DFT results

When the S_I defect (site 1 of 2) in β-bismuth monoiodide (C2/m) (substituted fraction x = 1/12) is calculated with PBE+D3(BJ) (remark: doubtful), the substitution energy E_sub is 0.91 eV.